{"formula": "HgGaSBr", "sg": "P3m1, No. 156", "xc": "DFT-HSE06", "calculated direct band gap [eV]": 2.25, "calculated SOC-corrected band gap [eV]": 1.31, "calculated SOC-corrected minimum direct gap [eV]": 2.22}
{"formula": "AgAu7Ga3", "sg": "C2/m", "xc": "DFT-r2SCAN", "number of electrons in occupied 4d states per Ag atom": 9.9, "Ag 4d-band center vs. EF (occupied states) [eV]": -4.27, "number of electrons in occupied 5d states per Au atom": 9.7, "Au 5d-band center vs. EF (occupied states) [eV]": -4.75, "number of electrons in occupied 4s states per Ga atom": 1.4, "Ga 4s-band center vs. EF (occupied states) [eV]": -6.69}
{"formula": "Y6GaAs2Se3", "sg": "C2/m", "xc": "DFT-r2SCAN", "distance between the nearest yttrium and gallium atoms [Å]": 2.84, "distance between the nearest yttrium and arsenic atoms [Å]": 2.85, "distance between the nearest yttrium and selenium atoms [Å]": 2.94}
{"formula": "C14H18N6", "sg": "P-1, No. 2", "xc": "r2SCAN+rVV10", "energy offset between the first and second valence bands [eV]": 0.16}
{"formula": "Y2MgRu5Si2", "sg": "P4/mbm, No. 127", "xc": "DFT-r2SCAN", "Re εr at 633 nm wavelength": 5.2, "ε2 at 633 nm": 14}
{"formula": "MgZr3Zn4", "sg": "I4/mmm, No. 139", "xc": "DFT-r2SCAN", "number of electrons in occupied 4d states per Zr atom": 3.7, "Zr 4d-band center vs. EF (occupied states) [eV]": -1.82, "number of electrons in occupied 3d states per Zn atom": 9.9, "Zn 3d-band center vs. EF (occupied states) [eV]": -7.46}
{"formula": "Rb2SiP4O13", "sg": "P-1", "xc": "DFT-r2SCAN", "shear modulus [GPa]": 24.9, "Young's modulus of elasticity [GPa]": 60.6, "Poisson's coefficient ν": 0.22, "theoretical density [g/cm³]": 3.15, "K [GPa]": 30.2, "elastic anisotropy (universal index)": 2.6}
{"formula": "Zr2CoRhSb2", "sg": "Pm", "xc": "DFT-r2SCAN", "number of electrons in occupied 5s states per Sb atom": 1.5, "occupied Sb 5s band center relative to the valence band maximum [eV]": -9.95, "number of electrons in occupied 5p states per Sb atom": 3.6, "occupied Sb 5p band center relative to the valence band maximum [eV]": -3.35}